According to r²SCAN, Pt on Li's site in ferroelectric LiNbO3 (space group R3c) has a shortest Pt–O bond length, q = +1 of 2.02 Å, a Pt dopant offset from the lattice site at q = +1 of 0.21 Å, a shortest Pt–O bond length, q = -1 of 2.00 Å, a Pt dopant offset from the lattice site at q = -1 of 0.95 Å, a shortest Pt–O bond length, q = -2 of 2.00 Å and a Pt dopant offset from the lattice site at q = -2 of 0.96 Å. According to r²SCAN, interstitial Pt in HfZrO4 (space group Cmmm) has a shortest Pt–O bond length, q = +2 of 2.00 Å, a shortest Pt–O bond length, q = -2 of 2.30 Å and a shortest Pt–O bond length, q = -4 of 2.27 Å. At the DD-RSH-CAM level, the point defect Pt_Ti in cubic SrTiO3 (remark: this charge state isn't settled) shows a shortest Pt–O bond length, q = -2 of 2.03 Å and a Pt dopant offset from the lattice site at q = -2 of 0.00 Å.